formula, symmetry, functional, remark, result
ThOF2, Pmmn, HSE06, -, theoretical E_gap 6.51 eV
Na4In4As3P, #1, PBEsol, -, theoretical E_gap 0.24 eV
Cd3Zn2SSe4, R3m, MACE-MPA-0 (machine-learned potential), -, V/N 26.7 Å3/atom
yttrium iodide, #176, HSE06, doubtful: it relaxed to a cell whose proportions differ from the given one's by over 8%, theoretical E_g^dir 3.267 eV